monoclinic Ti2VO2(PO4)2 (P2_1/c, No. 14) was studied in r2SCAN+U, where its formation energy equals -2.85 eV per atom.